First-principles data

CaCoZn [Cm] by r²SCAN -> bulk elastic modulus 60 GPa
C12H18Mn3N4O18 [P-1] by r2SCAN+U+rVV10 -> average electron effective mass 7.10 m₀
AgBr7 [P-1] by HSE06 -> theoretical energy gap 2.07 eV
KZr₂F₈ [C2/m] by r²SCAN -> net magnetization 0.09 Bohr magnetons per atom
monoclinic Co₄Al₁₃ [C2/m] by r²SCAN -> Fermi-level DOS projected onto Co 3d orbitals (per eV per Co atom) 0.50, Fermi-level DOS projected onto Al 3p orbitals (per eV per Al atom) 0.18
Cs₂AmF₈ [I4/mmm] by r²SCAN -> net magnetization 0.27 Bohr magnetons per atom
Cs₃K₂CuP₂ [R3̄m] by r2SCAN+rVV10 -> mean Cs Bader volume 35.6 Å^3, mean K Bader volume 22.3 Å^3, mean Cu Bader volume 19.9 Å^3, mean P Bader volume 44.0 Å^3
Zr₅Ni₂Ir [I4/mcm] by r²SCAN -> worst-axis ρ_0λ 26.6 ×10⁻¹⁶ Ω m²